At the r2SCAN+rVV10 level, monoclinic (P21/c) HfO2 with Al on 6.25% of the cation sites, Ce on 3.12% of the cation sites and compensating vacancies on 1.56% of the O sites (stress-free, one quasi-random Hf29Al2CeO63 cell) shows a ρ of 9.713 g/cc and an ω_eff of the polar phonons of 335 cm-1. At the optB88-vdW//rev-vdW-DF2 level, the reaction Rh(acac)(CO)2* → Rh(acac)(CO)* + CO* on Rh(111) precovered with 10.2 O per nm² (1.57 nm² cell, acac: acetylacetonate) (remark: the same calculation in rev-vdW-DF2 missed its lab check on clean surfaces' barriers; any barrier to entering the layer is left out; DFT didn't follow the whole path) shows an apparent activation barrier, referenced to the gas-phase reactant of -0.97 eV. According to DFT (PBEsol), Al–vacancy pair on the Mo sublattice in Al8Mo3 (C2/m) (unit cell angle β = 101°) (remark: not checked against measurements) has an association energy (Mo vacancy and Al on Mo's site, energy released on pairing) of 0.27 eV. At the DFT-LDA level, Sm-doped polar orthorhombic HfO2 (Pca2₁) with Sm on 12.5% of cation sites and charge-compensating vacancies on 3.12% of O sites (unstressed, disorder represented by a single Hf28Sm4O62 quasirandom cell) (remark: not checked against measurements; 4f levels left out) shows a calculated energy band gap (counting any defect levels) of 3.78 eV. According to LAK on r2SCAN geometries, the 60 In atoms in amorphous In-Ga-Zn oxide (In:Ga:Zn = 10:1:1) (defect-free, quenched sample 1) (remark: such values missed their lab check, which had only other elements; a learned potential made the glass) has a mean abs(C_Q) of In-115 over all sites of 189 MHz, a mean abs(C_Q) of ¹¹⁵In (30 sites, In–O CN = 5) of 197 MHz and a mean abs(C_Q) of ¹¹⁵In (29 sites, In–O CN = 6) of 175 MHz. At the DFT (PBEsol) level, a random distribution of P on the Ta sublattice of Ta (Im-3m) (N_defects/N_sites = 3.0/100) shows a typical nearest-neighbour P–P separation of 4.95 Å, a typical shortest P–Ta distance for each P atom of 2.61 Å and a typical nearest-neighbour Ta–Ta separation of 2.80 Å. At the PBE0-D3(BJ) level, the gas-phase reaction [AlH2Et]2 → 2 AlH2Et (remark: not checked against measurements) shows a dissociation enthalpy ΔH at 298 K of 157.2 kJ/mol and a ΔrS(298 K, 1 bar) of 190 J/(mol K). At the scalar-relativistic r2SCAN level, an isolated pair of neutral Ar and In atoms (lowest electronic state found, the interaction energy over the bare nuclei's repulsion) (remark: not checked against measurements) shows a φ(r = 2 Å) of 0.000589, a φ(r = 2.2 Å) of 0.000322, a φ(r = 2.4 Å) of 0.000174, a φ(r = 2.6 Å) of 9.01e-05, a φ(r = 2.8 Å) of 4.34e-05 and a φ(r = 3 Å) of 1.79e-05. At the r2SCAN meta-GGA level, an O atom (bonded to 1 In and 3 Zn; to 4 Zn without the defect; 3.84 Å from the defect) at interstitial H (charge -1; as a hydroxyl; nearest metals Zn at 2.0 Å, Zn at 2.2 Å, Zn at 2.6 Å, In at 2.6 Å and Zn at 2.7 Å) in non-crystalline In-Zn oxide of metal composition In:Zn = 1:3 (remark: not checked against measurements; a learned potential made the glass; it may ionize in a larger cell; metals trap two of the electrons, and in HSE06 such forms are almost never as stable as charge +1; without the cell's charged background, about 0.2 eV higher per unit of positive charge; with the core hole its sign may differ) shows an initial-state ΔBE(O 1s) vs. the O mean in the defect-free film of 0.24 eV and an O 1s binding energy shift without final-state effects, relative to the same atom in the absence of the defect of -0.41 eV. According to a collision-limit estimate on ωB97M(2)//PBE0-D3(BJ), the gas-phase reaction CuCl(C2H4) → CuCl + C2H4 (remark: not checked against measurements) has a log10(k∞,max/s⁻¹) at 200 °C of -2.9, a log10(k∞,max/s⁻¹) at 300 °C of 0.6 and a log10(k∞,max/s⁻¹) at 400 °C of 3.0. According to ωB97M-V/C-PCM//B3LYP-D4, the aqueous cleavage of the Si-O bond of Si(CH2Cl)(OH)2-OSiH3 (a cluster model of a low-k film or a silane's monolayer) by OH⁻ (explicit solvation by 3 further H2O, 1 mol dm⁻³ etchant, by an associative mechanism) (remark: this method missed its lab check) has a ΔG‡ at 25 °C (maximum rise in G from the reactants or any prior minimum) of 51.0 kJ/mol and a log10 of the reaction rate per bond in 1/s from the Eyring equation at 25 °C with 1 M etchant of 3.9. According to transition-state theory with Eckart tunneling on CCSD(T)//ωB97X-D3(BJ), the gas-phase protolysis HfI4 + CH3OH → Hf(CH3O)I3 + HI (remark: the same calculation in ωB97M-V missed its lab check on rates; its basis overbinds saddles with such heavy atoms, so the barrier is probably too low) has a base-10 logarithm of the limiting high-pressure rate constant k_∞ in cm³ molecule⁻¹ s⁻¹ at 100 °C of -14.2, a base-10 logarithm of the limiting high-pressure rate constant k_∞ in cm³ molecule⁻¹ s⁻¹ at 200 °C of -14.1, a base-10 logarithm of the limiting high-pressure rate constant k_∞ in cm³ molecule⁻¹ s⁻¹ at 300 °C of -14.0 and a base-10 logarithm of the limiting high-pressure rate constant k_∞ in cm³ molecule⁻¹ s⁻¹ at 400 °C of -13.8.